bcc niobium(110)/cubic cadmium sulfide (110) stack by r2SCAN+rVV10 (remark: this method failed a lab check: work of separation) -> work of separation 2.39 J/m²
monoclinic ditellurium pentoxide (100)/α-Mg₃Sb₂(0001) stack, coincidence cell 2 by r2SCAN+rVV10 -> work of separation 2.98 J/m², shortest distance across 1.99 Å, interface dipole 2.77 eV
fcc copper(111)/α-Al(111) stack, coincidence cell 2 by r2SCAN+rVV10 -> work of separation 2.95 J/m², shortest distance across 2.37 Å, contact potential 0.879 eV
hexagonal molybdenum diselenide (0001)/rhombohedral RbYS₂(10-14) stack by r2SCAN+rVV10 -> work of separation 0.327 J/m², shortest distance across 3.49 Å, interface dipole 0.447 eV
lanthanum oxide (0001)/iridium(001) interface by r2SCAN+rVV10 (remark: this method failed a lab check: a work of adhesion's change between two substrates) -> work of separation 1.65 J/m², work of adhesion (at most twice the metal's surface energy) 1.65 J/m², contact angle 122 degrees
tetragonal tellurium dioxide (110)/α-Mg₃Sb₂(0001) stack, coincidence cell 2 by r2SCAN+rVV10 -> work of separation 1.76 J/m², shortest distance across 1.93 Å, interface dipole -0.605 eV
P-3m1 Ta2C(0001) on Fd-3m HfW2(111) by r2SCAN+rVV10 -> work of separation 6.85 J/m², shortest distance across 2.81 Å, contact potential -0.0643 eV
α-MoB(001)/C49 zirconium disilicide (021) stack by r2SCAN+rVV10 -> work of separation 3.11 J/m², shortest distance across 1.95 Å, contact potential -0.158 eV